First-principles data

[DFT-PBEsol] Co-site Ta at the Σ11 symmetric tilt grain boundary with (113) boundary plane and [1-10] tilt axis in fluorite CoSi2, A = 0.94 nm² per solute (remark: not checked against measurements): lowest segregation energy, referenced to a substitutional site in bulk CoSi2 (negative values favour segregation) = -1.67 eV